Calculated properties

Within r2SCAN, tetragonal CdCaRb2F6 (P4/mbm, #127) is found to have a shear modulus of 22 GPa and an elastic modulus (E) of 59 GPa.

Within r2SCAN, cubic MgCr2O4 (magnesium chromite) (Fd-3m, #227) is found to have a mass density of 4.42 g/cc, a signed distance to the hull of all other phases (positive above) of -48 meV atom⁻¹ and an E_coh of 5.50 eV per atom. Experimentally, it has a density of 4.4 g/cm³ (spinel).

Within r2SCAN+rVV10, orthorhombic VMgLiO4 (Cmcm, #63) is found to have a total magnetic moment per atom of 0.00 μB/atom.

Within r2SCANh, triclinic RuSnIn14La16O48 (P-1, #2) is found to have a calculated band gap of 1.92 eV.

monoclinic MoW2Te6 (Cm, #8) was studied in r2SCAN+rVV10, where its mass density equals 8.76 g/cc, its signed distance to the hull of all other phases (positive above) equals 24 meV atom⁻¹ and its E_coh equals 4.36 eV per atom.

Within r2SCAN+U+rVV10, triclinic Cu(HSO4)2 (copper(II) bisulfate) (P-1, #2) is found to have a mass density of 3.10 g/cc and a signed distance to the hull of all other phases (positive above) of 13 meV atom⁻¹.

Within r2SCAN, thiospinel nickel cobalt sulfide is found to have a shear modulus of 60 GPa and an elastic modulus (E) of 158 GPa.

Within r2SCAN, triclinic Al7MnAg16SiB7O32 (P1, #1) is found to have a shear modulus of 37 GPa and an elastic modulus (E) of 102 GPa.

Within r2SCAN, the (001) surface of triclinic V5Cr2Al4GaO18 (P-1, #2) is found to have an E_surf of 1.34 J m⁻².

The (11-24) surface of hexagonal CoYSi2 (P63/mmc, #194) (spin-restricted) was studied in r2SCAN, where its E_surf equals 1.79 J m⁻².

Within r2SCAN, the (0001) surface of rhombohedral Mo3Ta2Ti2Si2N10 (R3m, #160) is found to have an E_vac − EF of 5.72 eV.

KVN2 (C2/c) was studied in r2SCAN+rVV10, where its mass density equals 2.95 g/cc, its signed distance to the hull of all other phases (positive above) equals 27 meV atom⁻¹ and its E_coh equals 4.82 eV per atom.

Within r2SCAN+rVV10, monoclinic IrGd2Te (P21/m, #11) (remark: the magnetic order is undecided) is found to have a total magnetic moment per atom of 0.00 μB/atom.

delta-BiBO was studied in a calculation of effective masses (r2SCAN on HSE06's structure, without spin-orbit coupling), where its DOS effective mass of electrons mde equals 2.38 m₀, its valence-band DOS effective mass equals 5.29 m₀, its average hole effective mass equals 2.10 m₀, its minimum CB to CB+1 separation ΔE_min around the CBM equals 0.00 eV, its electron effective mass in the lightest direction equals 1.42 m₀ and its largest principal value of the conduction-band effective mass tensor equals 2.59 m₀.

The (02-21) surface of rhombohedral Re4Ta3Ti (R-3m, #166) was studied in r2SCAN, where its E_vac − EF equals 4.05 eV.

Within r2SCAN, triclinic V4Ti3RhS14 (P1, #1) is found to have a mass density of 3.67 g/cc, a signed distance to the hull of all other phases (positive above) of 25 meV atom⁻¹ and an E_coh of 4.84 eV per atom.

Within r2SCAN+rVV10, trigonal Au3Cu3Cs2S4 (P-3m1, #164) is found to have a mass density of 6.02 g/cc and a signed distance to the hull of all other phases (positive above) of 28 meV atom⁻¹.

Within r2SCAN, the (110) surface of AgGaO2 (Pna21) is found to have an E_surf of 0.94 J m⁻².

Within r2SCAN, orthorhombic Ga3Fe5 (Cmmm, #65) is found to have a formation energy from the elements of -0.09 eV per atom.

In7AlAs8 (F-43m) was studied in r2SCAN+rVV10, where its mass density equals 5.42 g/cc, its signed distance to the hull of all other phases (positive above) equals 8 meV atom⁻¹ and its E_coh equals 3.31 eV per atom.

Within r2SCAN+U+rVV10, VO(SO4) (Cc) is found to have a bulk elastic modulus of 83 GPa.

Within r2SCAN+rVV10, rhombohedral Ti9K4Sb6Te6 (R-3m, #166) is found to have an E_exf per unit area of 34.6 meV/Å² and an exfoliation energy per unit area without the van der Waals term of 28.8 meV/Å².

Within r2SCAN, the (001) surface of monoclinic La2BC (P21/m, #11) is found to have an E_vac − EF of 2.80 eV.

Hf2NiGe2PS (P4/nmm) was studied in r2SCAN, where its formation energy from the elements equals -0.92 eV per atom.

cubic FeTaAs (F-43m, #216) was studied in r2SCAN, where its volume per atom equals 15.1 Å^3/atom.

monoclinic Nb5Se8 (C2/m, #12) was studied in r2SCAN+rVV10, where its volume per atom equals 20.8 Å^3/atom.

The (011) surface of orthorhombic Ga6Co5Mn (Immm, #71) was studied in r2SCAN, where its E_surf equals 1.62 J m⁻².

monoclinic Ra2P2S6 (P21/c, #14) was studied in r2SCAN, where its volume per atom equals 27.4 Å^3/atom.

orthorhombic InLiF4 (Pbcn, #60) was studied in r2SCAN, where its volume per atom equals 13.9 Å^3/atom.

Within HSE06, Li2HfN2 (P-3m1) is found to have a calculated band gap of 2.93 eV.

Within r2SCAN, a neutral nitrogen-site vacancy in orthorhombic Nb3Zr2Hf3N8 (Cmme, #67) is found to have a change in net magnetic moment per vacancy of 0.00 μ_B.

ScHfZrAl (Pmmm) was studied in r2SCAN, where its formation energy from the elements equals -0.23 eV per atom.